When Zr_Ta in RhTaO4 (rhodium tantalum oxide) in I41md is calculated with a hydrogen-like model (on r²SCAN's band mass) (remark: a hydrogen-like estimate), the acceptor level position above E_v is 0.03 eV and the depth of the deepest CTL from the closest band edge is 0.03 eV.

When Zn_Ga in Ga4AlAs5 (gallium aluminum arsenide) in Cmc21 is calculated with a hydrogen-like model (on r²SCAN+rVV10's band mass) (remark: a hydrogen-like estimate), the acceptor level position above E_v is 0.05 eV and the depth of the deepest CTL from the closest band edge is 0.05 eV.